the Mg_Cu defect 2.1 Å below the Cu(111) surface was studied in BEEF-vdW on rescaled rev-vdW-DF2 geometries (remark: the same calculation in rev-vdW-DF2 missed its lab check on pure metals), where its E_f(Mg_Cu) with respect to solid Mg and Cu equals -0.16 eV and its segregation energy relative to the equivalent site 4.1 Å below the surface (negative if this site is favored) equals -0.03 eV. One H2 molecule in a-SiO2 (1 OH per 6 Si, Si36O75H6 supercell) (at one cell's bottleneck, in a ring of 10 Si and 10 O atoms, centred 1.65 Å from the nearest atom of the undisturbed glass, closest contact H to H 2.01 Å, at the transition state) was studied in r²SCAN+rVV10 (remark: the glass is a bond-switching model), where its guest harm. vib. freq. (highest, glass fixed) equals 4430 1/cm, its 2nd highest harmonic frequency of the guest (host atoms fixed) equals 640 1/cm, its 3rd highest harmonic frequency of the guest (host atoms fixed) equals 550 1/cm, its harmonic wavenumber ν̃ of the 4th highest guest mode in a rigid glass matrix equals 490 1/cm and its harmonic wavenumber ν̃ of the 5th highest guest mode in a rigid glass matrix equals 410 1/cm. Within LAK on r²SCAN geometries, an O atom (bonded to 1 Ga and 3 Zn; 2.73 Å from the defect) at an O vacancy (charge 0; the missing O was bonded to 1 In, 1 Ga and 1 Zn; nearest metals In at 1.4 Å, Ga at 1.6 Å, Zn at 2.3 Å, Zn at 2.8 Å and Zn at 3.0 Å) in amorphous InGaZnO4 (remark: such values missed their lab check; a learned potential made the glass; the sign means little, as η is near 1) is found to have a nuclear quadrupole coupling constant C_Q of ¹⁷O of -2.32 MHz. Within r²SCAN+rVV10//rev-vdW-DF2, the reaction Ir(acac)(CO)2* + O* → Ir(CO)2* + CH3C(O)2CHC(CH3)O* on Ir(211) (acac: acetylacetonate) (remark: this method puts whole depositions too far uphill) is found to have a reaction energy for separately adsorbed reactants and products of 0.56 eV. Within r²SCAN+rVV10, a gain peak (mostly the scissor of BH2 bonded to two Ge) in the infrared difference spectrum (after less before, reacting groups only, field normal to the surface, 20 cm-1 line width) of the step BH3(g) + H* → BH2* + H2(g) (at a surface Ge atom next to Ge) on Si(001)-(2×1):H surface (computational cell 2.4 nm² in area) (remark: not checked against measurements; this method's intensities are noisy on Si and Ge, and weak ones by twofold or more; the product may have lower forms) is found to have an IR band strength gained per cell, quoted for a single line with the same peak height of 9.2 km/mol. the aqueous [Ni(HO2)(H2O)5]⁺ ion (octahedral, triplet, ligand bound by 1 O, protonated at O; ligand, in any protonation state: peroxide) was studied in ωB97M-V/SMD//B3LYP-D4 with no outer waters, where its Ni–ligand Wiberg bond order (O donor) equals 0.28, its lowest Ni–OH2 Wiberg bond index equals 0.14 and its Ni–H₂O Wiberg bond order (highest value) equals 0.16. Within one-shot HSE06 on r²SCAN+rVV10 orbitals and geometries, a Pca2_1 HfO2 (010) slab in vacuum (8 cation layers) (polar c axis, coverage of 2 H2O per 26 Å² on each face) (remark: not checked against measurements; sensitive to the arrangement of H) is found to have a change in ionization potential relative to the bare film (from the bulk VBM, averaged over both surfaces) of -0.56 eV. Within rev-vdW-DF2, NHN(ads) → NH(ads) + N(ads) on the Ru(10-15) surface is found to have a dTS(N–N) of the breaking bond of 1.78 Å, a modulus of the imaginary harmonic frequency of the transition structure on a rigid slab of 511 1/cm, a transition-state net Bader charge of the adsorbate of -1.14 e and a ZPE correction to the forward barrier of -0.06 eV. Within r²SCAN molecular dynamics, the recoil ejection of WCl from the surface of Cl/W(110) at a coverage of 4.7 atoms/nm² (kick along the outward normal to the group WCl as a whole with ligands that it shared with its neighbours, which has 10 W-W, 1 W-Cl and 2 Cl-W bonds to the surface and whose W lies 1.83 Å below the highest atom, 0.85 nm² cell at 0 K, one trajectory after a recoil of 13.84 eV) is found to have a height gain of the WCl after 15.72 fs of 0.540 Å, a height gain of the WCl after 32.84 fs of 1.06 Å, a height gain of the WCl after 52 fs of 1.58 Å, a height gain of the WCl after 69.56 fs of 2.00 Å, a height gain of the WCl after 95.32 fs of 2.54 Å and a height gain of the WCl after 124.28 fs of 3.05 Å. single Ta atom on freestanding 1T-TiS2 monolayer with one S vacancy in the top S layer was studied in HSE06+rVV10 on r²SCAN+rVV10 geometries (remark: not checked against measurements; the atom pulls one of the sheet's from its place; assumes that the spin changes freely), where its energy barrier for passing through the monolayer from its lowest-energy site equals 1.63 eV. The point defect V(Al) in ScAl2 in Fd-3m was studied in RPBE (remark: the same calculation in r2SCAN missed its lab check on diffusion in compounds), where its effective E_f of the defect in stoichiometric material at 300 °C equals 1.39 eV. The reaction O-H* + WCl5 → O-WCl4* + HCl (first ligand exchange) on α-cristobalite SiO2(101) with 4.9 single silanols per nm² (1.63 nm² cell) was studied in r²SCAN+rVV10, where its ZPE correction to the reaction energy, separated reactants → separated products equals -0.12 eV. Within ωB97M-V//r²SCAN+rVV10, the reaction Ge-H* + GeH4 → Ge-GeH3* + H2 on Si0.5Ge0.5(100)-(2×1) slab with one H adsorbed on each atom of the surface dimers (1.22 nm² of surface per supercell) (remark: not checked against measurements; one random arrangement of the alloy) is found to have an adsorbed-product state energy with respect to the isolated reactants of -0.38 eV, an overall reaction energy, separated reactants to separated products of -0.36 eV and a gaseous product desorption energy of 0.02 eV. the Ru/o-Hf0.5Zr0.5O2/Ru stack in short circuit ((111)-oriented Pca2_1 film, (0001)-oriented metal) (6 cation planes thick, ordered alloy, hcp Ru strained to fit the film, abrupt single-domain model, polarization counted from cubic fluorite, with 1 O removed for each outermost cation at its top interface, polarized toward the top interface) was studied in r²SCAN+rVV10 (remark: not checked against measurements), where its top-interface CBO shift from the stoichiometric-interface value equals -0.60 eV. An O atom (bonded to 1 In, 1 Ga and 3 Zn at 1.86 to 2.49 Å) in amorphous In-Ga-Zn oxide (In:Ga:Zn = 2:1:2) (defect-free, quenched sample 4) was studied in HSE06 on r²SCAN geometries (remark: such values missed their lab check; a learned potential made the glass; the sign means little, as η is near 1), where its nuclear quadrupole coupling constant C_Q of ¹⁷O equals 1.78 MHz. Within r2SCAN, an O atom (bonded to 3 In and 1 Zn; 2.97 Å from the defect) at an O vacancy holding one H (charge +1; as H on metal; the missing O was bonded to 2 In and 1 Ga; nearest metals Ga at 1.7 Å, In at 2.2 Å, In at 2.3 Å, Zn at 2.7 Å and Zn at 3.5 Å) in a-InGaZnO (In:Ga:Zn = 4:2:3) (remark: not checked against measurements; a learned potential made the glass; without the cell's charged background, about 0.2 eV higher per unit of positive charge; with the core hole its sign may differ) is found to have an initial-state O 1s core-level binding energy shift relative to the O average in the defect-free film of -0.18 eV and an initial-state chemical shift of the O 1s XPS binding energy from the same atom's defect-free value of 0.12 eV. Within LDA, the hexagonal 4H polymorph of BaSnO3 (relaxed to zero stress) (remark: not checked against measurements; the 4H hexagonal cell's phonons weren't tested) is found to have a relative phase energy E − E(perovskite) of 436.6 meV per formula unit. (Ca, Ti)-codoped w-GaN with Ca on 8.33% and Ti on 8.33% of cation sites (0 GPa, Ga40Ca4Ti4N48 quasirandom supercell, single configuration) was studied in r²SCAN+rVV10, where its mean Born effective charge of gallium at right angles to the c axis equals 2.69 e, its average Born effective charge of Ga along the c axis equals 2.81 e, its mean Born effective charge of calcium at right angles to the c axis equals 2.18 e, its average Born effective charge of Ca along the c axis equals 2.43 e, its mean Born effective charge of titanium at right angles to the c axis equals 3.55 e and its average Born effective charge of Ti along the c axis equals 4.04 e. A nearest-neighbor H(i)–B(Al) pair in aluminum nitride (charge -1, Cs symmetry, local vibrational mode: the 2nd highest of 5, a bend or wag of H across its bond to B) was studied in r2SCAN, where its harmonic frequency shift on replacing the defect's hydrogen with deuterium equals -468.1 1/cm and its harmonic H/D frequency ratio with the defect's H replaced by D equals 1.387. Within r²SCAN+rVV10, one CO molecule in hydrogen-free a-SiOC containing 9 at.% carbon (Si42C10O64 cell) (saddle point at a single cell's diffusion bottleneck, in an Si9O9 ring, centered 2.43 Å from the closest atom of the guest-free glass, closest contact d(C–O) = 2.55 Å) (remark: the glass is a bond-switching model; for the intact gas, which may also react with the glass) is found to have a net charge of the molecule from Bader analysis of -0.01 e, an intramolecular bond length of 1.139 Å, a Δr_max of the host atoms of 0.19 Å and a glass strain energy of 0.11 eV. Within r2SCAN, cleavage on the (001) plane of MoSi2 in I4/mmm (C11b structure, cut between atomic planes 1.33 Å apart, with Si outermost on both sides) is found to have an unrelaxed E_sep (opening δ = 1.4 Å) of 3.870 J/m2, an unrelaxed E_sep (opening δ = 1.9 Å) of 4.498 J/m2, an unrelaxed E_sep (opening δ = 2.6 Å) of 4.827 J/m2, an unrelaxed E_sep (opening δ = 3.6 Å) of 4.977 J/m2 and an unrelaxed cleavage energy at full separation of 5.027 J/m2. an adsorbed S atom on Al3Sc(111) with mixed Al–Sc termination (1.1 S/nm², most stable site) was studied in rev-vdW-DF2 (remark: this method missed its lab check on pure metals), where its reaction energy for H2S(g) → S(ads) + H2(g) (negative if exothermic) equals -2.23 eV. An O atom (bonded to 1 In, 1 Ga and 2 Zn; 3.70 Å from the defect) at interstitial H (charge -1; as a hydroxyl; nearest metals Zn at 2.5 Å, In at 2.7 Å, Ga at 2.8 Å, In at 2.8 Å and In at 3.0 Å) in a-InGaZnO (In:Ga:Zn = 1:3:2) was studied in r2SCAN (remark: such values missed their lab check; a learned potential made the glass; metals trap two of the electrons, and in HSE06 such forms are almost never as stable as charge +1; includes a lasting rearrangement of the glass), where its nuclear quadrupole coupling constant C_Q of ¹⁷O equals -3.41 MHz and its electric-field-gradient (EFG) asymmetry η equals 0.88. the aqueous conversion of [Fe(C3H4N2)(H2O)5]²⁺ (octahedral, quintet, ligand bound by 1 ring N, protonated at ring N) to [Fe(C3H4N2)(H2O)6]²⁺ (pentagonal bipyramidal, quintet, ligand bound by 1 ring N, protonated at ring N) (balanced by liquid water; ligand, in any protonation state: imidazole) was studied in r²SCAN-D4/SMD//B3LYP-D4 with no outer waters (remark: not checked against measurements), where its standard Gibbs energy difference (products − reactants) at 25 °C equals 28.6 kJ/mol. Within r2SCAN, lithium niobate in R3c (LiNbO3-type phase, stretched in the [0001] direction under uniaxial stress conditions) (remark: past the first instability in r2SCAN) is found to have a shortest Li–O bond length at peak stress among bonds present in the unstrained crystal of 1.98 Å, a length of the longest original Li–O bond at the stress maximum of 2.57 Å, a shortest Nb–O bond length at peak stress among bonds present in the unstrained crystal of 1.84 Å and a length of the longest original Nb–O bond at the stress maximum of 2.44 Å. Within r²SCAN-D4//ωB97X-D3(BJ), the gas-phase dissociative electron attachment e⁻ + SbH2(NHMe) → SbH(NHMe)⁻ + H (remark: not checked against measurements) is found to have a reaction threshold energy from thermochemistry at 0 K of 1.59 eV. Within HSE06, C on Si's site with added H near the interface of SiO2 on the polar faces of 4H-SiC (0.8 Å into the 4H-SiC from interface 1, the Si face, (0001), of 4H-SiC against SiO2) (remark: one site in one model; includes a wider rearrangement of the stack; its depth differs with its charge; the passivant doesn't stay bonded at the defect; not checked against measurements) is found to have an Eb(H) at constant q = +1 (vs. free H atom, Eb > 0 means bound) of 3.82 eV. An O atom (of a hydroxyl; neighbours Zn at 2.04 Å (which has 4 O), In at 2.14 Å (6 O), Ga at 2.18 Å (5 O); H at 1.022 Å; 1.02 Å from the defect) at interstitial H (charge +1; as a hydroxyl; nearest metals Zn at 2.4 Å, Ga at 2.5 Å, In at 2.6 Å, In at 2.7 Å and In at 2.7 Å) in a-InGaZnO (In:Ga:Zn = 2:1:1) was studied in HSE06 on r²SCAN geometries (remark: such values missed their lab check; a learned potential made the glass), where its nuclear quadrupole coupling constant C_Q of ¹⁷O equals -2.94 MHz and its electric-field-gradient (EFG) asymmetry η equals 0.30. oxygen vacancy in amorphous indium–gallium–zinc oxide (In:Ga:Zn atomic ratio 2:1:3) (realization no. 1 of the 162-atom cell) was studied in HISS + transition-state theory with r²SCAN prefactors (remark: a learned potential made the glass; not checked against measurements; corrected for the glass's own relaxation), where its activation energy for defect diffusion (charge +2, 100–400 °C) equals 1.83 eV and its log10 D0 (cm²/s), q = +2, 100–400 °C equals -1.3. Within HSE06 (partly with r²SCAN force constants) + T-matrix and Boltzmann transport, In on Ge's site in rutile GeO2 in P42/mnm (charge -1, no free-carrier scattering, averaged over directions) (remark: the same calculation in r2SCAN missed its lab check on dopants that give free carriers; the defect's scattering is probably a little low) is found to have a defect density required to reduce the lattice thermal conductivity by 10% at 300 K of 3.5e+19 per cm³ and a defect density required to reduce the lattice thermal conductivity by 50% at 300 K of 6.5e+20 per cm³. Within r²SCAN-D4//ωB97X-D3(BJ), the appearance of H⁺ from gaseous IrHF under electron impact (co-products: IrF + 2 e⁻) (remark: not checked against measurements; includes a large, rough spin-orbit shift; a ground state's spin is unsure) is found to have a reaction threshold energy from thermochemistry at 0 K of 16.48 eV. the gas-phase dissociative ionization e⁻ + Rh(Me-amd)(CO)2 → Rh(Me-amd)(CO)⁺ + CO + 2 e⁻ (Me-amd: N,N'-dimethylacetamidinato) was studied in B2GP-PLYP-D3(BJ)//ωB97X-D3(BJ) (remark: not checked against measurements), where its reaction threshold energy from thermochemistry at 0 K equals 9.34 eV.